| compound | case | method | remark | TS Ti···N distance (bond cleavage) [Å] | magnitude of the imaginary vibrational wavenumber at the saddle point, slab kept rigid [cm^-1] | net adsorbate charge at the transition state from Bader analysis [e] | zero-point vibrational energy correction to the forward reaction barrier [eV] |
|---|---|---|---|---|---|---|---|
| reaction Ti(CH3NCH2)(N(CH3)2)3* → Ti(N(CH3)2)3* + CH3NCH2* on Si/Ti-terminated C54-TiSi2(131) (axes a < b < c) | - | rev-vdW-DF2 | - | 2.71 | 159 | -1.29 | 0.00 |
| reaction Ti(N(CH3)2)2Cl2* → Ti(N(CH3)2)Cl2* + N(CH3)2* on Al-terminated γ-TiAl(110) precovered with 3.7 N(CH3)2 per nm² | 1.37 nm² of surface per periodic cell | rev-vdW-DF2 | the layer rearranges into a higher form than its reference, and a lower one may exist | 2.89 | 52 | -1.93 | 0.11 |